{"formula": "NbSi2", "sg": "P6222", "case": "interstitial H, under 1 bar of H2, if no compound forms", "xc": "RPBE on rescaled r2SCAN geometries", "remark": "not checked against measurements", "log₁₀ ceq (dissolved H atoms per host atom, T = 100 °C)": -15.9, "log₁₀ ceq (dissolved H atoms per host atom, T = 400 °C)": -10.4, "log₁₀ ceq (dissolved H atoms per host atom, T = 800 °C)": -7.9}